CF4 (space group Cmc21) / rev-vdW-DF2 (remark: doubtful) / hole mass (harmonic mean over directions): 8.104 m_e